Calculated properties

PET-OMat-S (machine-learned potential) run on monoclinic GaIr6Fe5 (C2/m) (remark: not the ground state) finished: V/N = 12.8 Å^3/atom
DFT-PBEsol run on La3Ni2N3P2 (I4/mmm) finished: formation energy = -1.31 eV atom⁻¹
DFT-r2SCAN run on triclinic In7PAs4Sb2 (P1), neutral phosphorus on the arsenic site (PAs) (site 4 of 4), 28-atom cell finished: calculated E_gap (HOMO-LUMO) = 0.000 eV
DFT-r2SCAN run on AlAuTi, film, in (11-20) orientation,, about 9 Å thick, with In for the outermost Al finished: average DOS within approximately ±0.2 eV of the Fermi level = 0.881 states/eV per atom
HSE12s run on hexagonal PdCrAs (P-62m), phosphorus substituting for arsenic (PAs) (next to 6 Cr and 3 Pd), 11.1% P finished: average DOS within approximately ±0.4 eV of the Fermi level = 0.246 states/eV per atom, degree of spin polarisation around E_F = 9.23 %, cell spin magnetic moment = 29.95 μB, largest local magnetic moment (spin contribution) = 3.641 μB
HISS run on tetragonal Fe4ScSi2(0 0 1) surface (P42/mnm), 3.7 Å film finished: largest local magnetic moment (spin contribution) = 3.113 μB
PET-OMat-S (machine-learned potential) run on tetragonal Cu4Ni4Rh (I4/mmm) finished: incompressibility = 175 GPa
rSCAN run on hexagonal NbTa2N3 (P-6), bismuth substituting for tantalum (BiTa) (3-fold site), 1 in 12 finished: average DOS within approximately ±0.4 eV of the Fermi level = 0.142 states/eV per atom